With DFT-r2SCAN, we obtain for ZnAuLa in Pnma a states at Fermi level with spin-orbit coupling of 0.49 per eV per atom.

Calculations on Ca₆AsN₂I₃ in C2/m with r2SCAN+rVV10 yield a distance to the next valence band of 0.00 eV.